Computed values

LiC$_{2}$O$_{2}$ in I4/m, tetragonal
functional: r²SCAN
volume: 13.9 Å³ per atom

Na$_{5}$CN$_{2}$ in R-3m, rhombohedral
functional: r²SCAN
ratio of the second-greatest to the greatest of the three principal plasma energies: 1

Ba$_{2}$P in Pnma, orthorhombic
functional: r²SCAN
net moment: 0.32 μB per atom

CsSbO$_{2}$ in C2/c, monoclinic
functional: r²SCAN
energy of formation: -1.63 eV per atom